Calculated properties

Compound  Symmetry  Method  Lowest optical phonon frequency at Γ (imaginary shown as negative) [1/cm]
Al2PtRh  P4/mmm  MACE-MPA-0 (machine-learned potential)  78.52